Simulation summary

compound  symmetry  system  functional  result
CdInAsTe  Pmc21  start: r²SCAN  G0W0 from r2SCAN  lowest direct r2SCAN+G0W0 bandgap 0.54 eV; energy of the minimum direct gap above Eg in r²SCAN-based G₀W₀ 0.00 eV
tetragonal ZnNiMnO₄  P4₁22  (1 1 0) face, slab: large  the study of adsorption in HSE06 (starting from r2SCAN's structures)  OH adsorption energy (HSE06) 0.98 eV